LDA (VWN) run on ScInN₂ (space group R3m), under an applied pressure of 10 GPa finished: electron effective mass = 0.22 m₀